## Ni₃Sn (P6₃/mmc), tin-site indium, sublattice concentration 1/6
vdW-DF3-opt1 results
remark: doubtful: the average over energy may be far from the value at the Fermi level itself, and can even change the other way
D(E) averaged from about 0.4 eV below to about 0.4 eV above EF: 0.876 states/eV per atom

## Mg₃La₃PdAu₂ (P31m)
r2SCAN-L results
D(E) averaged from about 0.4 eV below to about 0.4 eV above EF: 0.857 states/eV per atom

## Ca3Sb2S4Te2 (R-3m), As substituting for S (next to 3 Ca and 3 Sb), 1 in 16
rVV10 results
M_tot per cell: 0.925 μB
max. atomic spin moment ms: 0.172 μB

## (110) Sr₂SnO₄ surface (Cmce), film thickness 10.4 Å
HISS results
CBM depth below vacuum: 2.07 eV

## RbAuS₂ (Cmcm)
PBEsol results
lowest ω_opt(Γ) (< 0 if imaginary): 17.47 cm⁻¹
mean high-frequency relative permittivity: 4.609
static refractive index n(0) averaged over directions: 2.147

## WC-type MoC, molybdenum-site gold, sublattice concentration 1/18
r2SCAN results
substitutional energy: 5.18 eV

## FeCuAl (P4/nmm), (100) surface, 7.3 Å film
HSE06 results
remark: doubtful: it includes the strain energy of another functional's geometry
γ_surf: 1.68 J/m^2

## (100) Ti₂Pt₃Zn surface (C2/m), film thickness 8.2 Å
HSE12 results
remark: doubtful: it includes the strain energy of another functional's geometry
γ_surf: 1.94 J/m^2

## YCuSe₂ (P2₁/c), yttrium-site zirconium, sublattice concentration 1/8
HISS results
remark: doubtful
theoretical widest band gap in the vicinity of the Fermi level: 1.389 eV

## (110) Ca₃Y surface (P4/nmm), film thickness 8.0 Å
r2SCAN+SOC results
WF: 2.76 eV

## Ag₄SiSe₄ (Cm)
vdW-DF-cx results
theoretical minimum direct energy gap: 0.704 eV

## WAs₂ (C2/m), tungsten-site iridium, sublattice concentration 1/12
SG4 results
remark: doubtful: it includes the strain energy of another functional's geometry
substitutional energy: 0.65 eV

## IrPtGe₂ (P2₁/m)
PBEsol results
D(E) averaged from about 0.4 eV below to about 0.4 eV above EF: 0.207 states/eV per atom

## Ti2V3C4 (C2/m)
HSE06 results
remark: doubtful: it includes the strain energy of another functional's geometry
formation energy from the elements: -0.80 eV per atom

## akimotoite (MgSiO3) (R-3), Sb substituting for Si, 1 in 8
r2SCAN results
theoretical widest band gap in the vicinity of the Fermi level: 3.234 eV
theoretical occupied-unoccupied gap: 0.770 eV
measured: undoped MgSiO3 (enstatite, Pbca): band gap 8.8 eV (300 K, normal-incidence specular reflectance)

## RuRh₂ (P-3m1)
optB86b-vdW results
D(E) averaged from about 0.2 eV below to about 0.2 eV above EF: 1.102 states/eV per atom
mean magnitude of the group velocity on the Fermi surface: 5.346 10⁵ m/s

## KTlSe2 (I4/mcm), (100) surface, 12.0 Å film
r2SCAN results
ionization energy: 5.87 eV

## VNb₂TaC₄ (R-3m)
r2SCAN+SOC results
D(E) averaged from about 0.4 eV below to about 0.4 eV above EF: 0.404 states/eV per atom

## (001) Pd₂Ni surface (I4/mmm), film thickness 5.4 Å
MACE-MPA-0 (machine-learned potential) results
γ_surf: 1.47 J/m^2

## Cd₂Zn₃Te₅ (Cm), neutral missing tellurium atom (site 4 of 5), 30-atom supercell, referenced to the pure elements
r2SCAN+rVV10 results
remark: doubtful: it includes the strain energy of another functional's geometry
formation energy E_f: 3.28 eV

## Ba₂NiP (R3m)
r2SCAN+rVV10 results
D(E) averaged from about 0.4 eV below to about 0.4 eV above EF: 0.614 states/eV per atom

## Ca2Au8Sn (P-1), neutral Ca vacancy, 33-atom cell
PBEsol results
D(E) averaged from about 0.4 eV below to about 0.4 eV above EF: 0.338 states/eV per atom

## Pd₆AlSn₂ (P-62m), tin-site zinc, 8.33% Zn doping
r2SCAN results
a-axis lattice constant: 7.143 Å
lattice constant c: 3.267 Å
average of the 9 shortest interatomic distances from the doping site: 2.688 Å
relative change in mean atomic volume: -1.517 %

## Sr₂TeSe₅ (Cmm2)
mTASK results
electron effective mass: 0.61 m₀

## Sc₃Rh₂Ag (P4/mmm), neutral missing silver atom, simulation box of 24 atoms
r2SCAN results
D(E) averaged from about 0.4 eV below to about 0.4 eV above EF: 0.621 states/eV per atom

## MgPb₇Se₈ (P-1)
HSE06 results
theoretical widest band gap in the vicinity of the Fermi level: 0.986 eV
theoretical occupied-unoccupied gap: 0.986 eV

## Ti2PdCu2Zn2 (R-3m)
PET-OMat-S (machine-learned potential) results
V/N: 14.3 A^3/atom

## Na2BaSiSe4 (I-42m)
HSE03 results
theoretical widest band gap in the vicinity of the Fermi level: 2.967 eV
theoretical occupied-unoccupied gap: 2.967 eV

## AgIn₂BiTe₂ (I-4m2)
PBEsol results
C44: 19.44 GPa
Poisson's ratio (Voigt–Reuss–Hill average): 0.345
longitudinal acoustic velocity (polycrystalline average): 3.058 km/s
polycrystalline transverse sound velocity: 1.487 km/s
Debye temperature from elastic constants: 152.6 K

## Ti6Ga2P (P-62m), Zr substituting for Ti (12-fold site), 1 in 18
r2SCAN+rVV10 results
D(E) averaged from about 0.4 eV below to about 0.4 eV above EF: 0.864 states/eV per atom

## Sr4Sn2Bi5 (P2/m)
r2SCAN results
formation energy from the elements: -0.68 eV per atom

## Pd₂CuSn (P4/mmm), neutral antisite tin on the palladium sublattice, simulation box of 32 atoms
r2SCAN+D3(BJ)-ATM results
D(E) averaged from about 0.4 eV below to about 0.4 eV above EF: 0.411 states/eV per atom